Calculated properties

Task: estimate the WC result for NbTaW (Imma) (remark: doubtful: it includes the strain energy of another functional's geometry).
Answer: ΔHf 0.09 eV atom⁻¹